DFT results

Within RPBE//r²SCAN+rVV10, the reaction O(surface) + 2 HCl(g) → 2 Cl(surface) + H2O(g) on initially bare amorphous InGaZnO4, after replacing 3.4 O per nm² by 2 Cl each (1.16 nm² cell) (remark: not checked against measurements; a rebuilt layer, which a real surface needn't reach; one patch of a glass that a learned potential made) is found to have a mean ΔE_rxn from zero up to this coverage of -1.68 eV and an incremental reaction energy, averaged from 1.7 per nm² up to this coverage of -1.23 eV.
Within r²SCAN, one Cl atom replacing one O atom in amorphous In-Ga oxide (In:Ga atomic ratio 1:1) (original O-site coordination: 1 Ga + 2 In at 1.83, 2.11 and 2.16 Å, respectively) (remark: a learned potential made the glass; not checked against measurements; one site in one model) is found to have a reaction energy E_r for occupying the vacant O site from ½Cl₂ (charge state going from 0 to +1, electron chemical potential at the CBM, negative if downhill) of -2.38 eV and a reaction energy E_r for occupying the vacant O site from ½Cl₂ (charge state going from +2 to +1, electron chemical potential at the CBM, negative if downhill) of -2.81 eV.